{"formula": "AgAl3As2S2", "sg": "P-4m2, No. 115", "xc": "DFT-r2SCAN", "shear modulus [GPa]": 30, "Young's modulus [GPa]": 78}